Zn2SSe [R3m], +2.25% uniaxial strain along [1-100] | HSE06@PBE | calculated lowest direct band-gap energy E_dir 2.261 eV